Computed values

Crystal & Space group & System & Method & Result \\
\hline
Ca2SnSe3 & Immm & (011) surface, ending in half a plane of Sn over Se & r2SCAN+rVV10 & Sn surface-atom displacement along the outward normal, referenced to the slab center -0.16 Å \\
Ge$_{3}$O$_{2}$Sc$_{4}$Y$_{2}$ (103) & I4/mmm & Ge-terminated, with Sc beneath & r2SCAN & Ge surface-atom displacement along the outward normal, referenced to the slab center -0.22 Å \\
CaO$_{8}$P$_{2}$Zn$_{2}$ (001) & P$\bar{1}$ & O-terminated, with Zn beneath & r2SCAN & O surface-atom displacement along the outward normal, referenced to the slab center -0.12 Å \\
InO$_{5}$V$_{2}$ (100) & Cmcm & InO5V2-terminated, with InO5V2 beneath & r2SCAN & In surface-atom displacement along the outward normal, referenced to the slab center -0.04 Å; V surface-atom displacement along the outward normal, referenced to the slab center -0.05 Å \\
CoCr$_{2}$Se$_{4}$ (110) & C2/m & Se-terminated, with Cr beneath & r2SCAN & Se surface-atom displacement along the outward normal, referenced to the slab center 0.00 Å \\
BNOSr (10$\bar{2}$) & P2$_{1}$/c & O-terminated, with B beneath & r2SCAN & O surface-atom displacement along the outward normal, referenced to the slab center -0.34 Å \\
Fe$_{6}$Ge$_{6}$Zr (10$\bar{1}$1) & P6/mmm & terminated by 2 Ge, with 3 Fe beneath & r2SCAN & Ge surface-atom displacement along the outward normal, referenced to the slab center 0.00 Å \\
Ca$_{2}$Pd$_{2}$Sb (001) & C2/c & terminated by a half layer of Sb, with Ca beneath & r2SCAN & Sb surface-atom displacement along the outward normal, referenced to the slab center -0.03 Å \\
CeGa$_{2}$ (10$\bar{1}$0) & P6/mmm & terminated by a half layer of Ce, with Ga beneath & r2SCAN & Ce surface-atom displacement along the outward normal, referenced to the slab center -0.09 Å \\
CoSc$_{2}$Si$_{2}$ (010) & C2/m & CoSc2Si2-terminated, with CoSc2Si2 beneath & r2SCAN & Sc surface-atom displacement along the outward normal, referenced to the slab center -0.08 Å; Co surface-atom displacement along the outward normal, referenced to the slab center -0.09 Å \\
cubic perovskite CsHgF3 & Pm-3m & (100) surface, ending in half a plane of CsF over HgF2 & r2SCAN & Cs surface-atom displacement along the outward normal, referenced to the slab center -0.19 Å; F surface-atom displacement along the outward normal, referenced to the slab center -0.15 Å \\
CaNNiSi (001) & P4/nmm & CaN-terminated, with Si beneath & r2SCAN & N surface-atom displacement along the outward normal, referenced to the slab center 0.00 Å; Ca surface-atom displacement along the outward normal, referenced to the slab center -0.03 Å \\